compound; space group; case; functional; remark; surface energy per unit area [J m⁻²]
Fe3Al2B2; Cmmm; (110) surface, 5.7 Å film; HISS; doubtful: it includes the strain energy of another functional's geometry; 2.2
(110) AlRh8 surface; I4/mmm; 17.0 Å slab; HSE; doubtful: it includes the strain energy of another functional's geometry; 2.2
(010) Co2IrW surface; Cmcm; 8.9 Å slab; HSE; doubtful: it includes the strain energy of another functional's geometry; 3.1
(001) Al2IrSc surface; Cmcm; 3.5 Å slab; DFT-LDA; doubtful: it includes the strain energy of another functional's geometry; 2.1
(110) InRhZrMg surface; F-43m; 7.0 Å slab; r²SCAN; -; 1.4
(100) Sn2Co2Ca surface; I4/mmm; 6.3 Å slab; vdW-DF-cx+SOC; doubtful: it includes the strain energy of another functional's geometry; 1.5
(11-20) AlIrBaO6 surface; P312; 10.1 Å slab; r²SCAN+D3(BJ); -; 0.9
(10-10) CoFeSi surface; P-62m; 10.1 Å slab; HISS; doubtful: it includes the strain energy of another functional's geometry; 2.1
(101) In3Sc2Sr surface; P4/mmm; 10.4 Å slab; MACE-MPA-0 (machine-learned potential); -; 0.9
(100) Au4BaAs2 surface; C2/m; 12.0 Å slab; rVV10; doubtful: it includes the strain energy of another functional's geometry; 0.7
(010) Pt5Ta surface; Cmmm; 17.7 Å slab; MACE-MPA-0 (machine-learned potential); -; 1.5
(101) CoTi4Ge3 surface; I4/mcm; 8.8 Å slab; HSE; doubtful: it includes the strain energy of another functional's geometry; 1.9